Computed values

| crystal | symmetry | system | functional | remark | result |
|---|---|---|---|---|---|
| Rb4STe | R-3m | - | r2SCAN meta-GGA | - | lattice constant a 5.778 Å; lattice constant c 28.30 Å; density 3.054 g/cm³; mean distance to the nearest neighbour 3.433 Å; mean distance from S to its 8 nearest neighbours 3.447 Å |
| Ru2Ni3Al5 | Cmmm | (100) surface, 4.1 Å film | HSE06 hybrid DFT | doubtful: it includes the strain energy of another functional's geometry | surface energy 2.27 J/m² |
| tetragonal intermetallic ZrTi₄Fe₅ | P4/mmm | V_Zr⁰ defect, 40-atom cell, from the pure elements | r2SCAN meta-GGA | doubtful | formation energy 3.26 eV |
| monoclinic La₄CSe₃ | P2/c | - | DFT (PBEsol) | - | density of states within about 0.4 eV of the Fermi level 0.393 states/eV per atom; shear modulus (Hill average) 41.46 GPa; Young's modulus (Hill average) 105.8 GPa; Poisson's ratio (Hill average) 0.276; longitudinal speed of sound in a polycrystal 4.544 km/s; transverse speed of sound in a polycrystal 2.528 km/s |
| rhombohedral As₁₄BeTe₂₀ | R3̄ | - | r2SCAN+D3(BJ) | - | lattice constant a 10.48 Å; lattice constant c 29.99 Å |
| trigonal tungsten molybdenum oxide WMo₂O₈ | P3̄m1 | - | r2SCAN+rVV10 | - | formation energy -2.10 eV per atom |
| monoclinic CsNiC₃N₃S₃ | P2₁/c | V_N⁰ defect (site 2 of 3), 44-atom cell | optB88-vdW | - | calculated gap between filled and empty levels 0.039 eV |
| trigonal Cr₃W₄CN₆ | P3m1 | - | r2SCAN meta-GGA | - | bulk modulus 375 GPa |
| Cs2OsCl6 | Fm-3m | - | DFT-LDA | doubtful: it includes the strain energy of another functional's geometry | formation energy -1.42 eV per atom |
| monoclinic TiGeTe₆ | C2/m | - | optB86b-vdW | - | calculated smallest direct gap 0.353 eV |
| In5S7 | C2/m | (110) surface, 7.2 Å film | r2SCAN meta-GGA | - | mean distance to the nearest neighbour 2.472 Å; distance between the film's outermost nuclei 6.609 Å; shortest distance between two atoms 2.366 Å |
| orthorhombic rubidium potassium palladium bromide RbKPdBr₄ | Pmmm | V_Pd⁰ defect, 28-atom cell | r2SCAN meta-GGA | - | net spin moment of the cell 2 μB; largest spin moment on one atom 0.429 μB |